Within DD-r²SCAN, As on Si's site next to Cl on C's site in 4H-SiC [P63mc] (on the hexagonal site of C and the hexagonal site of Si, net spin 0 μB at charge 0 and 1 μB at charge -1) (remark: a lower electronic state was found; depends on the cell's size; such values missed their lab check) is found to have a vertical photoionization energy for electron emission from charge state -1 of 1.02 eV and a vertical optical emission energy, defect to valence band, charge -1 before capture of 2.48 eV.
Within DD-r²SCAN, La on Zr's site in HfZrO4 [Pc] (net spin 3 μB at charge +2 and 2 μB at charge +1) (remark: the same atoms are lower as another defect; the spin is unsure; the host also self-traps holes; such values missed their lab check) is found to have a vertical absorption energy for exciting a valence band electron to the defect at charge +2 of 2.27 eV.
Within r²SCAN, Au on Ti's site in tetragonal SrTiO3 [I4/mcm] (net spin 1 μB at charge 0 and 0 μB at charge -1) (remark: one charge is never the lowest (negative U); depends on the cell's size; may include a distortion of the host itself; such energies were too low in their lab check) is found to have a vertical photoionization energy for electron emission from charge state -1 of 1.99 eV and a vertical optical emission energy, defect to valence band, charge -1 before capture of 0.32 eV.
Within DD-r²SCAN, W substituting for Hf (W$_\text{Hf}$) in ferroelectric orthorhombic hafnium(IV) oxide (μ$_{tot}$(q = -1) = 3 μB, μ$_{tot}$(q = -2) = 2 μB) (remark: one charge is never the lowest (negative U); such values missed their lab check) is found to have a vertical photoionization energy for electron emission from charge state -2 of 2.59 eV and a vertical optical emission energy, defect to valence band, charge -2 before capture of 4.28 eV.
Within DD-r²SCAN, Y substituting for Ti (Y$_\text{Ti}$) in anatase titanium(IV) oxide (μ$_{tot}$(q = +1) = 2 μB, μ$_{tot}$(q = 0) = 1 μB) (remark: the same atoms are lower as another defect; the host also self-traps holes; such values missed their lab check) is found to have a vertical absorption energy for exciting a valence band electron to the defect at charge +1 of 2.66 eV.
Within HISS, C on Si's site in β-Si3N4 [P63/m] (net spin 0 μB at charge 0 and 1 μB at charge -1) (remark: one charge is never the lowest (negative U); such values missed their lab check) is found to have a vertical photoionization energy for electron emission from charge state -1 of 3.72 eV and a vertical optical emission energy, defect to valence band, charge -1 before capture of 2.90 eV.
Within HISS, Zn substituting for In neighboring an In vacancy defect (Zn$_\text{In}$–v$_\text{In}$) in bixbyite diindium trioxide [Ia$\bar{3}$] (6-fold O-coordinated In site (mean distance 2.18 Å) and 6-fold O-coordinated In site (mean distance 2.19 Å), total magnetic moment 4 μB for q = +2 and 3 μB for q = +1) (remark: the same atoms are lower as another defect; the spin is unsure; the host also self-traps holes; such values missed their lab check) is found to have a vertical absorption energy for exciting a valence band electron to the defect at charge +2 of 2.21 eV.
Ag substituting for Zn neighboring an O vacancy defect (Ag$_\text{Zn}$–v$_\text{O}$) in zinc monoxide (ZnO) (μ$_{tot}$(q = 0) = 1 μB, μ$_{tot}$(q = -1) = 0 μB) was studied in r²SCAN (remark: one charge is never the lowest (negative U); such energies were too low in their lab check), where its vertical photoionization energy for electron emission from charge state -1 equals 1.06 eV and its vertical optical emission energy, defect to valence band, charge -1 before capture equals 0.20 eV.
A Ga vacancy defect neighboring H in an interstitial position (v$_\text{Ga}$–H$_\text{i}$) in monoclinic gallium sesquioxide (Ga site type: 4 × O at mean 1.84 Å, spin polarization 1 μB at q = -1 and 0 μB at q = -2, metastable minimum used for q = -1) was studied in r²SCAN (remark: the host also self-traps holes; such energies were too low in their lab check), where its vertical absorption energy for exciting a valence band electron to the defect at charge -1 equals 1.82 eV.
Ni on Y's site in cubic Y2O3 [Ia-3] (on the Y site with 6 O neighbours at a mean 2.28 Å, net spin 2 μB at charge -1 and 1 μB at charge -2, in a metastable form at charge -1) was studied in HSE (remark: such energies were too low in their lab check), where its vertical photoionization energy for electron emission from charge state -2 equals 2.78 eV.
Within DD-r²SCAN, S substituting for O neighboring Li in an interstitial position (S$_\text{O}$–Li$_\text{i}$) in alpha-quartz silicon(IV) oxide (μ$_{tot}$(q = +1) = 0 μB, μ$_{tot}$(q = 0) = 1 μB) (remark: one charge is never the lowest (negative U); the pair isn't bound at some charges; such values missed their lab check) is found to have a vertical photoionization energy for electron emission from charge state 0 of 7.07 eV and a vertical optical emission energy, defect to valence band, charge 0 before capture of 3.51 eV.
An O interstitial (O$_\text{i}$) in A-type lanthanum sesquioxide (μ$_{tot}$(q = +1) = 1 μB, μ$_{tot}$(q = 0) = 0 μB) was studied in DD-r²SCAN (remark: one charge is never the lowest (negative U); the host also self-traps holes; such values missed their lab check), where its vertical absorption energy for exciting a valence band electron to the defect at charge +1 equals 2.28 eV.
Within r²SCAN, W substituting for In neighboring Zn on the Ga site (W$_\text{In}$–Zn$_\text{Ga}$) in indium gallium zinc oxide (InGaZnO$_4$) [P2/m] (with an ordered cation distribution, In sublattice site surrounded by 6 O at 2.19 Å on average, net spin moment 0 μB when the charge is +2 and 1 μB when it is +1) (remark: such energies were too low in their lab check) is found to have a vertical photoionization energy for electron emission from charge state +1 of 1.15 eV and a vertical optical emission energy, defect to valence band, charge +1 before capture of 0.64 eV.
Zr substituting for Al (Zr$_\text{Al}$) in sapphire (aluminum(III) oxide) (μ$_{tot}$(q = 0) = 1 μB, μ$_{tot}$(q = -1) = 2 μB) was studied in r²SCAN (remark: such energies were too low in their lab check), where its vertical photoionization energy for electron emission from charge state -1 equals 1.72 eV and its vertical optical emission energy, defect to valence band, charge -1 before capture equals 5.43 eV.
Within r²SCAN, N in an interstitial position (N$_\text{i}$) in gallium monoarsenide (GaAs) (μ$_{tot}$(q = 0) = 1 μB, μ$_{tot}$(q = -1) = 0 μB) (remark: such energies were too low in their lab check) is found to have a vertical photoionization energy for electron emission from charge state -1 of 0.60 eV and a vertical optical emission energy, defect to valence band, charge -1 before capture of 0.35 eV.
Ba substituting for Zr (Ba$_\text{Zr}$) in monoclinic zirconium(IV) oxide (μ$_{tot}$(q = +1) = 1 μB, μ$_{tot}$(q = 0) = 0 μB) was studied in HISS (remark: the same atoms are lower as another defect; the host also self-traps holes; such values missed their lab check), where its vertical absorption energy for exciting a valence band electron to the defect at charge +1 equals 2.72 eV.